Simulation summary

compound & symmetry & case & method & remark & result \\
\hline
wurtzite gallium mononitride & - & Cd–Si defect pair (Cd$_\text{Ga}$–Si$_\text{Ga}$), charge +1, spin 1/2, about C1 symmetry, nucleus: N with 3 Ga at 1.95 Å and 1 Cd at 2.27 Å, with the most spin & DD-PBE0 on HSE06 geometries & - & ¹⁴N Fermi contact hyperfine constant 17.8 MHz; ¹⁴N anisotropic hyperfine constant b (A∥ = a + 2b) 25.0 MHz; C$_{Q}$(¹⁴N) 3.30 MHz; spin density integrated over the atom's Voronoi cell 0.514 electrons \\
w-aluminium nitride & - & Sb replacing N (Sb$_\text{N}$), charge +2, spin 1, about Cs symmetry, nucleus: N with 4 Al at 1.87 to 1.90 Å, 3.04 Å from the atom with the most spin & r2SCAN on HSE06 geometries & in a test radical the isotropic part was over 25% off the all-electron value & ¹⁴N Fermi contact hyperfine constant 5.53 MHz; ¹⁴N anisotropic hyperfine constant b (A∥ = a + 2b) 1.92 MHz \\
h-BN & P63/mmc & Al on B's site next to Be on B's site, at the measured lattice, charge 0, spin 1/2, about C1 symmetry, nucleus: N with 3 B at 1.43 to 1.47 Å, 2.46 Å from the atom with the most spin & r2SCAN on HSE06 geometries & in a test radical the isotropic part was over 25% off the all-electron value & ¹⁴N Fermi contact hyperfine constant 3.14 MHz; ¹⁴N anisotropic hyperfine constant b (A∥ = a + 2b) 1.59 MHz \\